crystal; space group; system; method; calculated EP at the smallest direct gap [eV]
Mg11As4Se5; I-4m2; gap: HSE06, wavelength: 589, thickness: 500; r2SCAN meta-GGA; 0.02
aluminium phosphide (AlP); Pbca; gap: HSE06, wavelength: 589, thickness: 500; r2SCAN meta-GGA; 0.00
BaMg6Al6Ti2O20; R-3; gap: HSE06, wavelength: 589, thickness: 500; r2SCAN+U; 0.01
Na2Zn11S12; P-4m2; gap: HSE06, wavelength: 589, thickness: 500; r2SCAN+rVV10; 2.13
Ca7SnGe12O32; Cm; gap: HSE06, wavelength: 589, thickness: 500; r2SCAN meta-GGA; 0.01